DFT results

Crystal & Space group & Method & Calculated band gap [eV] & observed \\
\hline
Sr3AlAs3 & Cmce & r2SCAN+rVV10 & 1.27 & - \\
BeSnN2 & Pna21 & r²SCAN & 1.80 & - \\
KCr3(SO4)2(OH)6 & R-3m & r2SCAN+U & 2.80 & - \\
NaCa4(BO3)3 & Ama2 & r²SCAN & 4.86 & - \\
Ti3Si & P42/n & r²SCAN & 0.00 & - \\
HgCd2SeS2 & Cmc21 & r2SCAN+rVV10 & 0.81 & - \\
La3Ta2N5S2 & I4/mmm & r²SCAN & 0.64 & - \\
zircon-type LuPO4 & - & r²SCAN & 6.87 & band gap = 8.27 eV (approximate) \\